Computed values

GaZn2Ir4Si (space group R-3m), hydrogen interstitial by r²SCAN → binding energy of one added H atom -1.20 eV, volume that one added H atom takes up 4.5 Å³, change of the cell's net moment with one H atom added 0.00 μB
Ta6BaO16 (space group Amm2) by HSE → volume 13.1 Å³ per atom
HfZnAs2 (space group P3m1) by HSE → formation energy -0.61 eV per atom
Ta5Sr2NaO10 (space group P21/m) by r²SCAN → bulk modulus 166 GPa
YCa5Ge3 (space group Imm2) by r²SCAN → energy above competing phases 41 meV/atom, states at Fermi level 0.48 per eV per atom
Zr5Sb4 (space group P63/mcm) by r²SCAN → bulk modulus 113 GPa
Ir2Ni (space group Immm), Ge in dilute solid solution by r²SCAN → heat of solution of Ge on Ir's site -0.18 eV, heat of solution of Ge on Ir's site at saturation 0.67 eV, change of volume by one atom of Ge on Ir's site -0.1 Å³, binding energy of Ge on Ir's site with a vacancy 0.12 eV
K3Cu(CN)4 (space group R3c) by r2SCAN+rVV10 → hole self-trapping energy 0.87 eV, depth of the self-trapped hole's level 2.01 eV